## amorphous InGaO_x (In/Ga = 1/2), O atom (bonded to 1 In and 3 Ga; 3.01 Å from the defect) at an O vacancy holding one H (charge -1; as H on metal; the missing O was bonded to 2 In and 1 Ga; nearest metals Ga at 1.6 Å, In at 2.4 Å, In at 2.5 Å, Ga at 3.2 Å and Ga at 3.4 Å)
LAK on r2SCAN geometries results
remark: such values missed their lab check; a learned potential made the glass; metals trap two of the electrons, and in HSE06 such forms are almost never as stable as charge +1; includes a lasting rearrangement of the glass
¹⁷O quadrupole coupling constant (C_Q): 3.53 MHz